DFT results

Task: estimate the HSE06 (partly with r2SCAN force constants) + T-matrix and Boltzmann transport result for substitutional carbon on the oxygen site in β-Ga2O3 (threefold (two tetrahedral Ga neighbors) O site, charge -1, 1 unpaired electron, no free-carrier scattering, 1e20 defects/cm³, axes b < c < a) (remark: the same calculation in r2SCAN missed its lab check on dopants that give free carriers; the defect's scattering is probably a little low; leaves out scattering by the defect's spin or reorientation).
Answer: lattice thermal conductivity along the a axis at 300 K 11.7 W/(m K), lattice thermal conductivity along the b axis at 300 K 18.6 W/(m K) and phonon thermal conductivity normal to the (001) plane at 300 K 15.7 W/(m K)

Q: What does r2SCAN + T-matrix and Boltzmann transport give for substitutional nickel on the silicon site in 4H-SiC in P6_3mc (4H polytype, hexagonal (h) Si site, charge -2, 2 unpaired electrons, no free-carrier scattering, 1e20 defects/cm³, averaged over directions) (remark: this method missed its lab check on dopants that give free carriers; the defect's scattering is probably a little low; leaves out scattering by the defect's spin or reorientation)?
A: The phonon thermal conductivity kph at 300 K for a Casimir length of 20 nm is 23.9 W/(m K), the phonon thermal conductivity kph at 300 K for a Casimir length of 100 nm is 48.3 W/(m K) and the phonon thermal conductivity kph at 300 K for a Casimir length of 1000 nm is 81.5 W/(m K).